Calculated properties

At the VASP (r2SCAN) level, GaP containing 1×10¹⁵ magnesium atoms per cm³ and subjected to +0.39% strain shows a dopant ionisation energy of 46.7 meV and a root-mean-square radius of 2.43 nm.